Simulation summary

Formula, Space group, System, Theory, Result
BaLi2SiTe4, #121, -, DFT (PBEsol), hole mass (harmonic mean over directions) 0.465 m_e; shear modulus (Hill average) 14.22 GPa; Young's modulus (Hill average) 36.61 GPa; elastic constant C11 52.48 GPa; elastic constant C12 25.50 GPa
CaAg2Ga, R-3m, "(11-20) surface, 11.3 Å film", DFT (r2SCAN), density of states within about 0.2 eV of the Fermi level 0.561 states/eV per atom
ScZrZn2, P4/mmm, "(110) surface, 6.9 Å film", hybrid DFT (HSE06), density of states within about 0.2 eV of the Fermi level 0.804 states/eV per atom
(100)-oriented Pd4Nb surface, #87, 12.5 Å film, DFT (r2SCAN), density of states within about 0.2 eV of the Fermi level 0.597 states/eV per atom